Simulation summary

At the DFT (r2SCAN) level, Fe2MnAl (F-43m) shows an E_form of -0.17 eV atom⁻¹. At the DFT (r2SCAN) level, Fe7Ni3 (C2/m) shows an E_form of -0.04 eV atom⁻¹. According to DFT (r2SCAN), Sc8Ge3PS4 (R-3m) has an E_form of -1.64 eV atom⁻¹. At the DFT (r2SCAN) level, Ti4Cr2In3C3 (C2/c) shows an E_form of -0.51 eV atom⁻¹.